DFT results

| compound | space group | case | method | remark | result |
|---|---|---|---|---|---|
| pristine Cu(111) | - | reaction Hf(NEtMe)4 → C12H31HfN4* + H* (by C-H scission; Hf(NEtMe)4 = tetrakis(ethylmethylamido)hafnium) at a full inhibitor layer of pyridine (bound by pyridine → C5H4N* + ½ H2; 4.7 per nm²), 1.48 nm² cell | r²SCAN+rVV10 | not checked against measurements; a higher saddle may lie on the way; the inhibitors move aside, over an unknown barrier | E_TS − E(separated reactants) 1.94 eV; transition-state energy relative to the adsorbed state 2.67 eV; ΔE_TS, inhibited minus uninhibited surface, each at its best site 3.26 eV |
| Zn-Ti co-doped wurtzite Al0.67Sc0.33N with 4.17% Zn and 4.17% Ti on the cation sites | - | stress-free, one quasi-random Al28Sc16Ti2Zn2N48 cell, single domain | r²SCAN+rVV10 | not checked against measurements | elastic constant C11 301 GPa; elastic constant C12 151 GPa; elastic constant C13 135 GPa; elastic constant C33 193 GPa; elastic constant C44 98 GPa |
| reaction Ru(dmbd)(CO)3(g) + 3 [AlH(CH3)2]2(g) → RuAl6(s) + dmbd(g) + 3 CO(g) + 6 CH3(g) + 6 CH4(g) | - | dmbd: 2,3-dimethylbutadiene | RPBE//rev-vdW-DF2 | this method missed its lab check, putting depositions too far uphill | electronic energy change of the reaction, ΔE 7.67 eV; free energy change of the reaction at 200 °C, 1 bar of each gas -0.01 eV; free energy change of the reaction at 300 °C, 1 bar of each gas -1.52 eV; free energy change of the reaction at 400 °C, 1 bar of each gas -3.00 eV |
| gaseous MoHCl4 | - | - | ωB97X-D3(BJ) | - | dipole moment 0.03 D |
| gas-phase dissociative electron attachment e⁻ + ZnMe(StBu) → ZnMe⁻ + StBu | - | - | B2GP-PLYP-D3(BJ)//ωB97X-D3(BJ) | not checked against measurements | thermodynamic threshold energy at 0 K 2.70 eV |
| AlHBr2* → AlHBr* + Br* step on the Al-terminated γ-TiAl(110) slab | - | - | r²SCAN+rVV10//rev-vdW-DF2 | the same calculation in rev-vdW-DF2 missed its lab check; the slab's lower magnetic state isn't used | activation barrier relative to the adsorbed reactant 0.38 eV; transition-state level on the energy profile, with the gas-phase reactant as zero -1.93 eV |
| SiH3Cl(ads) → SiH3(ads) + Cl(ads) on C54-TiSi2(131) (Si/Ti termination, a < b < c) | - | - | r²SCAN+rVV10//rev-vdW-DF2 | not checked against measurements | reaction energy with each species adsorbed separately -1.25 eV |
| zinc-blende AlP | F-43m | As on P's site, neutral, 1e20 defects/cm³, 300 K, relaxation-time approximation | HSE06 (partly with r²SCAN force constants) + T-matrix and Boltzmann transport | the same calculation in r2SCAN missed its lab check | vibrational frequency below which modes carry 50% of the phonon heat flux 2.6 THz; MFP below which phonons contribute 50% of the lattice thermal conductivity 140 nm |
| free pair of neutral rhodium and iodine atoms | - | lowest electronic state found, spin-unrestricted | scalar-relativistic ωB97M-V | unlike r2SCAN's | number of unpaired electrons (n_α − n_β) at r = 0.5 Å 2 |
| tetragonal (P42/nmc) ZrO2 with Gd on 6.25% of the cation sites, Ga on 6.25% of the cation sites and compensating vacancies on 3.12% of the O sites | - | stress-free, one quasi-random Zr28Gd2Ga2O62 cell | GGA-PBEsol | the same calculation in r2SCAN+rVV10 missed its lab check | energy relative to the polar o-phase (Pca2_1) -32.1 meV per formula unit |
| gas-phase ion-pair formation e⁻ + GaMe2(iBu) → GaMe(iBu)⁺ + CH3⁻ + e⁻ | - | - | ωB97M-V//ωB97X-D3(BJ) | not checked against measurements | thermodynamic threshold energy at 0 K 8.80 eV |
| a-InZnO (In:Zn = 1:3) | - | hydroxyl's O at interstitial H (charge +1) | r²SCAN with half a core hole | such values missed their lab check; a learned potential made the glass; some sites include a lasting rearrangement of the glass | 15-site average of the O K-edge NEXAFS centroid shift with respect to the same atom in the defect-free cell 1.32 eV; ΔE_centroid (O K-edge XAS, same atom with defect minus without, min over 15 sites) 0.96 eV; shift in the center of gravity of the O K-edge absorption spectrum relative to the same atom in the defect-free structure, highest value among 15 sites 1.74 eV; O K-edge XAS centroid shift std. dev. (1σ, 15 sites) 0.26 eV; change in centroid energy of an atom's O K-edge absorption on introducing the defect, averaged over the 3 sites with a first coordination shell of 1 In and 2 Zn 1.12 eV; shift of the centroid of the O K-edge absorption (relative to the same atom without the defect, mean over the 9 sites where it's bonded to 3 Zn) 1.39 eV |
| gas-phase reaction SnCl4 + H2O → SnCl3(OH) + HCl | - | - | transition-state theory on PBE0-D3(BJ) | not checked against measurements; the saddle lies below the separated products; the barrier from the reactants' complex may be much higher | log10(k′/s⁻¹), with k′ the pseudo-first-order rate constant at 100 Pa co-reactant and 200 °C -3.0; log10(k′/s⁻¹), with k′ the pseudo-first-order rate constant at 100 Pa co-reactant and 300 °C -1.9; log10(k′/s⁻¹), with k′ the pseudo-first-order rate constant at 100 Pa co-reactant and 400 °C -1.1 |
| cubic CoSi2 | Fm-3m | randomly placed Si vacancies, 5.8 per 100 lattice sites, or 9% of the Si sites | GGA-PBEsol | - | typical Co–Co NN distance 3.47 Å; typical interatomic distance from cobalt to the closest silicon atom 2.26 Å; typical Si–Si NN distance 2.55 Å |
| a shorted capacitor of tetragonal (P4mm) BaTiO3 (001) between TiC(001) electrodes | - | 17 cation planes thick, ending in TiO2, rock-salt TiC strained to fit the film, abrupt single-domain model | r²SCAN+rVV10 | the same calculation in HSE06 missed its lab check; the electrode is strained by up to 8.2%; carriers spilled into the film in r2SCAN+rVV10, so barriers and fields reflect a pinned band edge, not the interface | electron Schottky barrier height with polarization pointing away from the interface 0.63 eV; electron SBH at the interface on the head side of the polarization vector -0.14 eV; hole barrier height for polarization directed away from the interface 1.57 eV; hole barrier height for polarization directed toward the interface 2.34 eV |
| second transition state in the aqueous cleavage of the Si-N bond of Si(NHSiH3)2F-NHSiH3 (a cluster model of silicon nitride) by water (helped by NH4⁺) | - | 3 further explicit waters, etchant at 1 mol/L, associative path; at this point: H transfer | ωB97M-V/SMD//B3LYP-D4 | - | Si–N(leaving group) Wiberg bond index 0.58; IAO-derived charge of the silicon center 1.79 e; leaving-nitrogen IAO charge -1.03 e |
| gas-phase reaction Ge(NHtBu)4 → Ge(NH2)(NHtBu)3 + Me2C=CH2 | - | - | r²SCAN-D4//PBE0-D3(BJ) | not checked against measurements | ΔH(298 K) of reaction 54.5 kJ/mol |
| gas-phase electron–AsFBr2 collision process yielding the AsBr2⁺ fragment ion, a neutral F atom and 2 free electrons | - | - | r²SCAN-D4//ωB97X-D3(BJ) | not checked against measurements | thermodynamic threshold energy at 0 K 12.81 eV |
| Al(N(CH3)2)2(acac) adsorbed on Al-terminated RuAl(100) | - | acac: acetylacetonate | r²SCAN+rVV10//rev-vdW-DF2 | the same calculation in rev-vdW-DF2 missed its lab check on binding energies | harmonic free energy of adsorption at 10 Pa and 200 °C -1.72 eV; harmonic free energy of adsorption at 10 Pa and 300 °C -1.35 eV; harmonic free energy of adsorption at 10 Pa and 400 °C -1.00 eV |
| gas-phase reaction MgF2 → MgF + F | - | - | a collision-limit estimate on ωB97M(2)//PBE0-D3(BJ) | not checked against measurements | log10 of an upper bound on the high-pressure rate constant in s⁻¹ at 200 °C -44.9; log10 of an upper bound on the high-pressure rate constant in s⁻¹ at 300 °C -34.1; log10 of an upper bound on the high-pressure rate constant in s⁻¹ at 400 °C -26.5 |
| the reaction chain-C6* → CCCCC* + C* on Al/Sc-terminated Al3Sc(111) | - | chain-C6: a chain of bare carbon atoms | harmonic transition-state theory on RPBE//rev-vdW-DF2 | the surface itself rearranges | log10(k_f/s⁻¹) at 200 °C -5.0; log10(k_f/s⁻¹) at 300 °C -1.9; log10(k_f/s⁻¹) at 400 °C 0.3 |
| a single Mo adatom on Si(111), with one Cl on each top Si atom | - | - | rev-vdW-DF2 | the same calculation in r2SCAN+rVV10 missed its lab check on metal adatoms | adatom adsorption energy E_ads (gas-phase atom as zero, negative if bound) -3.855 eV |
| Cu2O(100) model of Cu native oxide with 5.6 bridging OH nm⁻² compared with amorphous SiO2 with 4.1 OH nm⁻² | - | initial uptake of dichlorobis(cyclopentadienyl)hafnium with no inhibitor, precursor at 10 Pa | transition-state theory on r²SCAN+rVV10 (no better than guessing on published processes) | this method missed its lab check on sticking probabilities; first steps on ideal surfaces, not a film's selectivity; one patch of a glass that a learned potential made; the reference surface relaxed to a lower form; the slab has a lower form; this approach missed its lab check on selectivity; uptake on SiO2 may be too low | log₁₀(r(oxidised Cu)/r(SiO2)), T = 250 °C 2.9; log₁₀(r(oxidised Cu)/r(SiO2)), T = 350 °C 3.2 |
| reaction RhCp(CO)2* → Rh(cyclo[CCHCHCHCH])(CO)2* + H* on Rh(111) precovered with 5.1 O per nm² | - | 1.57 nm² cell | harmonic transition-state theory on r²SCAN+rVV10//rev-vdW-DF2 | the same calculation in rev-vdW-DF2 missed its lab check on clean surfaces' barriers; the slab's lower magnetic state isn't used; may be too fast, as any rise to the separated fragments isn't counted | log10(k_f/s⁻¹) at 200 °C 1.6; log10(k_f/s⁻¹) at 300 °C 3.5; log10(k_f/s⁻¹) at 400 °C 4.9; log10 of the probability of reaction per impinging gas molecule at 300 °C, provided the layer does not block it 0.0 |
| the first transition state in the aqueous cleavage of the Si-N bond of Si(OH)3-N(SiH3)2 (a cluster model of silicon nitride) by water (helped by NH3) | - | 3 further explicit waters, etchant at 1 mol/L, associative path; at this point: Si-O forms and H transfer | ωB97M-V/SMD//B3LYP-D4 | - | Si–N(leaving group) Wiberg bond index 0.67; IAO-derived charge of the silicon center 1.82 e; leaving-nitrogen IAO charge -1.34 e; Wiberg bond index of the forming Si–O bond 0.37 |
| 4H-SiC | - | V_{C}–V_{C}, 4H polytype, charge +1, spin 1/2, on the hexagonal site of C and the quasi-cubic site of C, about Cs symmetry, nucleus: C with 4 Si at 1.86 to 1.90 Å, 1.86 Å from the atom with the most spin, mean of 2 alike | HSE | - | smallest-magnitude principal component of the carbon-13 HFC tensor 20.4 MHz; ¹³C hyperfine tensor eigenvalue with the second-largest absolute value 20.7 MHz; largest-magnitude principal value of the ¹³C hyperfine tensor 37.0 MHz; core-polarization correction to the ¹³C Fermi-contact hyperfine coupling -5.33 MHz |
| reaction NbCp(CO)3* → Nb(CO)3* + (Cp)* on Si-terminated NbSi2(10-12) | - | - | rev-vdW-DF2 | the saddle has no imaginary mode on a rigid slab; the surface itself rearranges; the barrier may be too low, as DFT didn't follow the whole path; the barrier may be far too high, as the path may not begin at the reactant's lowest pose; DFT didn't follow the whole path | Nb-C separation at the saddle point for the dissociating bond 3.29 Å; net QTAIM charge on the adsorbate in the transition state -1.93 e; change in forward activation energy on including zero-point energy -0.10 eV |
| adsorbate-free Cu2O(111) | - | ordered monolayer of the phosphonic acid C2H7O3P (R-PO(OH)2 → RPO3H* + H*, R = ethyl, H* on a surface anion), 4.84 molecules per nm², 3 per cell | r²SCAN+rVV10 on rev-vdW-DF2 geometries | this kind of calculation missed its lab check; such changes were mostly too negative; a non-stoichiometric surface may be more stable; not every molecule is bonded to the surface; protons moved, so the layer isn't quite the equation's product; includes a rearrangement of the surface | work function change upon coating (vacuum level shift, no band bending) -1.14 eV |
| interstitial C at the asymmetric 53-degree grain boundary (12 -10 -2 3)/(-4 -6 10 13) in hcp Ru | - | site ranked 10 of 123 from the most stable by a learned potential, 0.77 solute atoms per nm² | r²SCAN | not checked against measurements; it moved off that site as it relaxed | segregation energy, E_seg = E(segregated) − E(most stable site in bulk Ru) -1.56 eV |
| the reaction CH3CCH* → CH3CC* + H* on Al-terminated Al3Ta(110) | - | - | harmonic transition-state theory on RPBE//rev-vdW-DF2 | - | log10(k_f/s⁻¹) at 200 °C 1.2; log10(k_f/s⁻¹) at 300 °C 3.4; log10(k_f/s⁻¹) at 400 °C 4.9; log10 k_b (s⁻¹ per site, unit coverages) at 300 °C 7.2; log10 of the fraction of gas-phase collisions with the surface that lead to reaction at 300 °C -6.2 |
| amorphous SiO2 with 4.1 OH per nm² | - | Ru atom (in a molecule with no bond to the surface; bonded to 10 C) of intact adsorbed (benzene)(1,3-cyclohexadiene)ruthenium, coverage 0.69 per nm² | PBEsol ΔSCF on r²SCAN+rVV10 geometries | its lab check passed, but had no case like this; one small patch, and a learned potential made the glass; the surface is metastable, as it has a lower form; its calibration, in a metal, may not carry over; less sure for a transition metal in a compound | E_B(Ru 3d5/2) (adsorbate-free surface E_vac = 0, calibrated to one experimental line) 285.50 eV |
| initially bare InP(110), after adsorbing 8.2 H per nm² | - | 1.47 nm² cell | rev-vdW-DF2//r²SCAN+rVV10 | r2SCAN+rVV10 missed its lab check on level shifts | vacuum-level shift ΔE_vac from the unmodified surface, with the slab-interior potential as reference -0.13 eV |